binary-encounter-Bethe (BEB) theory on G0W0 levels//ωB97X-D3(BJ) gives gaseous PdF(hfac) (name: fluoro(hexafluoroacetylacetonato)palladium) (remark: not checked against measurements) a total electron-impact ionization cross section at 100 eV of 24.3 Å², a total electron-impact ionization cross section at 200 eV of 21.9 Å², a total electron-impact ionization cross section at 500 eV of 14.2 Å² and a total electron-impact ionization cross section at 1000 eV of 9.02 Å².
binary-encounter-Bethe (BEB) theory on G0W0 levels//ωB97X-D3(BJ) predicts that gaseous InBr3 (name: indium tribromide) (remark: not checked against measurements) has a total electron-impact ionization cross section at 100 eV of 15.3 Å², a total electron-impact ionization cross section at 200 eV of 11.8 Å², a total electron-impact ionization cross section at 500 eV of 6.85 Å² and a total electron-impact ionization cross section at 1000 eV of 4.15 Å².
binary-encounter-Bethe (BEB) theory on G0W0 levels//ωB97X-D3(BJ) gives gaseous BMe2(iPr) (name: isopropyldimethylborane) (remark: not checked against measurements) a total electron-impact ionization cross section at 100 eV of 17.0 Å², a total electron-impact ionization cross section at 200 eV of 13.2 Å², a total electron-impact ionization cross section at 500 eV of 7.66 Å² and a total electron-impact ionization cross section at 1000 eV of 4.61 Å².
binary-encounter-Bethe (BEB) theory on G0W0 levels//ωB97X-D3(BJ) predicts that gaseous BHEt2 (name: diethylborane) (remark: not checked against measurements) has a total electron-impact ionization cross section at 100 eV of 14.1 Å², a total electron-impact ionization cross section at 200 eV of 11.0 Å², a total electron-impact ionization cross section at 500 eV of 6.36 Å² and a total electron-impact ionization cross section at 1000 eV of 3.83 Å².